compound  symmetry  functional  remark  energy of formation [eV per atom]
In4CuAg  I422  r²SCAN  doubtful: it includes the strain energy of another functional's geometry  -0.01